DFT results

Bi₂HgSnF₅ [P1̄], ISPIN = 1 / DFT-r2SCAN / average volume per atom: 20.6 Å³/atom
LiCuAl [P6̄2m] / DFT-r2SCAN / average volume per atom: 13.3 Å³/atom